formula, case, functional, remark, "log10 of the equilibrium fractional coverage by the intact molecule, ignoring reactions (250 °C)"
amorphous Si₃N₄ surface with 4.3 NH₂ nm⁻² and 4.3 NH nm⁻², "(cyclopentadienyl)tris(dimethylamido)hafnium adsorbed on a full inhibitor layer of hexafluoroacetylacetone (enol) (bound by Hhfac + NH2* → C5HO2F6* + NH3; 1.7 per nm²), less one molecule per cell,, 1.16 nm² cell, gas at 10 Pa", transition-state theory on r²SCAN+rVV10, not checked against measurements; one patch of a glass that a learned potential made; the slab has a lower form; with estimated vibrations, -4.9